According to rev-vdW-DF2, In substituting for one Rh atom at a depth of 1.8 Å in Rh(100) (remark: this method missed its lab check on pure metals) has a reaction energy of In-for-Rh substitution by InH₃ gas, with 3/2 H₂(g) and solid Rh as by-products of -2.27 eV and an E_seg (vs. equivalent site 3.7 Å deep, negative when this site is preferred) of -0.03 eV.
At the r2SCAN ΔSCF level, a random atom in a-InGaZnO₄ (cooling rate 270 K/ps) (without defects) (remark: not checked against measurements; a learned potential made the glass) shows a mean shift in In 3d core-electron binding energy (ΔCEBE) across 16 sites, measured from the indium average in the defect-free film of 0.09 eV, an In 3d core-level binding energy shift relative to the In average in the defect-free film (minimum over 16 sites) of -0.25 eV, a shift in In 3d core-electron binding energy (ΔCEBE) from the In average of the film without defects, maximum of 16 sites of 0.55 eV, a site-to-site variation (1σ) in the In 3d core-level shift across 16 sites of 0.23 eV, a ΔE_B(In 3d) relative to the In average in the defect-free film (mean of the 10 sites coordinated to 5 O) of 0.18 eV and a ΔE_B(In 3d) relative to the In average in the defect-free film (mean of the 6 sites coordinated to 6 O) of -0.08 eV.